1. hexagonal cesium molybdenum sulfide CsMo₃S₃ (space group P6₃/m, no. 176), (0001) face, 11.0 Å thick layer: r2SCAN meta-GGA surface energy per unit area 0.90 J/m^2
2. tetragonal intermetallic Ti₅MoBi₂ (space group I4/mmm, no. 139): SCAN+rVV10 DOS near E_F (about ±0.4 eV) 0.873 states/eV per atom
3. hexagonal manganese selenide MnSe (space group P6₃/mmc, no. 194), (11-20) face, 7.5 Å thick layer: HISS (remark: not the ground state) largest local magnetic moment (spin contribution) 4.458 μB
4. orthorhombic Sc₃Mn₂IrSnGe₂ (space group Amm2, no. 38): vdW-DF-cx total magnetic moment per atom 0.71 μ_B/atom
5. monoclinic sodium indium sulfide Na₅InS₄ (space group P2₁/m, no. 11), (100) face, 13.4 Å thick layer: HSE06 hybrid DFT VBM depth below vacuum 4.83 eV
6. trigonal potassium scandium tantalum oxide K₃ScTa₂O₉ (space group P-3m1, no. 164), substitutional W on the Ta site (W_Ta), 1-in-6 replacement: HSE06 hybrid DFT (remark: doubtful: it includes the strain energy of another functional's geometry) ΔE_sub -0.15 eV
7. TaTe3 (space group P21/m): HSE03 calculated band gap 0.00 eV
8. ThCr2Si2-type NpFe₂Ge₂: r2SCAN+SOC total magnetic moment per atom 1.58 μ_B/atom
9. hexagonal barium aluminum gallium oxide BaAl₂Ga₂O₇ (space group P6₃/m, no. 176): DFT-LDA harmonic average of the effective mass of holes over crystal directions 2.206 m₀
10. Sc4AgZnGa2 (space group R-3m), neutral Ga vacancy, 32-atom cell, from the pure elements: r2SCAN meta-GGA defect formation enthalpy ΔH_f 2.47 eV
11. orthorhombic Al₄GeSiO₁₀ (space group Amm2, no. 38): rMGGAC calculated largest gap near E_F 5.613 eV, calculated energy gap between occupied and unoccupied states 5.613 eV
12. Pd2Cu7 (space group P-31m), (11-20) surface, 6.8 Å film: DFT (PBEsol) DOS near E_F (about ±0.2 eV) 0.416 states/eV per atom
13. trigonal HfTaS₂Se₂ (space group P3m1, no. 156), substitutional Cl on the S site (Cl_S) (next to 3 Hf), 1-in-8 replacement: rVV10 DOS near E_F (about ±0.4 eV) 0.439 states/eV per atom
14. SrPS3 (space group P21/c), Sn substituting for P, 25% Sn: DFT (PBEsol) (remark: doubtful) total magnetic moment per cell 0.227 μB, largest local magnetic moment (spin contribution) 0.021 μB
15. monoclinic Ti₄Si₃Ge (space group P2/m, no. 10), substitutional As on the Si site (As_Si) (site 1 of 3), doped with 8.33% arsenic: r2SCAN meta-GGA (remark: doubtful: the cells may differ in a second way, such as a distortion that only some of them made, so their differences needn't come from the stated change) lattice parameter along the a axis 4.590 Å, cell length b 3.694 Å, cell length c 7.251 Å, doped-site bond distance d_avg, averaged over the 12 nearest neighbours 2.925 Å, ΔV_atom/V_atom 2.661 %
16. tetragonal intermetallic ZnAl (space group P4/mmm, no. 123), (110) face, 9.9 Å thick layer: DFT (PBEsol) work function φ 4.50 eV
17. monoclinic Ga₅P₂AsSb₂ (space group C2, no. 5), substitutional Si on the P site (Si_P) (site 1 of 2), 1-in-6 replacement: HSE06 hybrid DFT calculated largest gap near E_F 0.797 eV, calculated energy gap between occupied and unoccupied states 0.000 eV
18. orthorhombic gersdorffite (NiAsS), (010) face, 16.8 Å thick layer: MACE-MPA-0 (machine-learned potential) surface energy per unit area 0.66 J/m^2
19. Mg2HfO4 (space group C2/m), (100) surface, 15.8 Å film: r2SCAN meta-GGA conduction band minimum below the vacuum level 2.01 eV
20. trigonal lead cadmium sulfide Pb₂CdS₃ (space group P-3m1, no. 164), neutral Pb monovacancy (V_Pb), 24-atom cell, chemical potentials of the pure elements: HSE06 hybrid DFT (remark: doubtful: it includes the strain energy of another functional's geometry) defect formation enthalpy ΔH_f 2.53 eV
21. orthorhombic Sr₂CaPdAl₃Ge₂ (space group Amm2, no. 38): MACE-MPA-0 (machine-learned potential) formation energy -0.55 eV per atom
22. orthorhombic calcium thallium oxide CaTl₂O₄ (space group Cmcm, no. 63), substitutional Ge on the Tl site (Ge_Tl), 1-in-12 replacement: BEEF-vdW (remark: doubtful: it includes the strain energy of another functional's geometry) ΔE_sub -2.36 eV
23. Heusler ScCu2Ga (space group Fm-3m): TASK DOS near E_F (about ±0.2 eV) 0.292 states/eV per atom, average v_F 6.889 10⁵ m/s
24. trigonal cobalt aluminum silicide Co₂AlSi₂ (space group P-3m1, no. 164), substitutional W on the Co site (W_Co), 1-in-12 replacement: DFT-LDA DOS near E_F (about ±0.4 eV) 0.407 states/eV per atom
25. SnPd7Te8 (space group Cm), far pair: r2SCAN meta-GGA DOS near E_F (about ±0.4 eV) 0.535 states/eV per atom
26. hexagonal intermetallic Au₃Ag₃Ga (space group P6₃/m, no. 176): HSE06 hybrid DFT (remark: doubtful: it includes the strain energy of another functional's geometry) formation energy -0.05 eV per atom
27. SrMg2PtSi (space group I4mm): DFT (PBEsol) DOS near E_F (about ±0.4 eV) 0.447 states/eV per atom
28. tetragonal intermetallic FePt₅Zn₄ (space group P4/mmm, no. 123): r2SCAN+rVV10 total magnetic moment per atom 0.37 μ_B/atom
29. cubic hafnium titanium nitride Hf₃TiN (space group Pm-3m, no. 221): DFT (PBEsol) volume per atom 17.1 Å³/atom
30. trigonal Ga₆P₅As (space group P31m, no. 157), (10-10) face, 11.6 Å thick layer: HISS calculated E_g (direct) 2.642 eV
31. trigonal intermetallic Pt₂Ni₃Sn₄ (space group P3m1, no. 156), neutral Ni monovacancy (V_Ni) (next to 2 Pt and 6 Sn), 36-site supercell: HSE06 hybrid DFT DOS near E_F (about ±0.4 eV) 0.327 states/eV per atom
32. BeZnMg6S8 (space group Amm2): SG4 volume per atom 20.8 Å³/atom